DFT results

## amorphous form of InGaZnO4, Ga atom (bonded to 5 O; 3.60 Å from the defect) at an O vacancy holding one H (charge -1; as H on metal; the missing O was bonded to 2 In and 2 Zn; nearest metals Zn at 1.6 Å, Zn at 2.2 Å, In at 2.3 Å, In at 2.6 Å and Zn at 3.1 Å)
LAK on r²SCAN geometries results
remark: such values missed their lab check; a learned potential made the glass; it may ionize in a larger cell; metals trap two of the electrons, and in HSE06 such forms are almost never as stable as charge +1; includes a lasting rearrangement of the glass
⁷¹Ga C_Q: 14.2 MHz